Calculated properties

Si on C's site near the interface of Al2O3 on 4H-SiC(0001) (0.5 Å into the 4H-SiC from interface 2, the C face, (000-1), of 4H-SiC against Al2O3, at a site bonded to 1 O + 3 Si) was studied in DFT (r2SCAN) (remark: one site in one model; one charge is only metastable; not converged with the cell's size; the same calculation in HSE06 missed its lab check), where its +2/+1 trap level above the valence band edge of 4H-SiC equals -0.08 eV.
Si on C's site near the interface of nitrided SiO2 on the polar faces of 4H-SiC (3.1 Å into the 4H-SiC from interface 2, the C face, (000-1), of 4H-SiC against nitrided SiO2, at a site bonded to 4 Si) was studied in TASK (remark: one site in one model; a metastable level in HSE06; the same calculation in HSE06 missed its lab check), where its 0/-1 trap level above the valence band edge of 4H-SiC equals 1.88 eV and its -1/-2 trap level above the valence band edge of 4H-SiC equals 2.16 eV.